Simulation summary

| Formula | Symmetry | Case | Functional | Calculated band-gap energy [eV] |
|---|---|---|---|---|
| Sc4STe5 | C2/m | - | HISS | 0.00 |
| Ta4SeS11 | Pm, monoclinic | biaxially strained by -2% in the (010) plane | HSE06+D3(BJ) | 0.55 |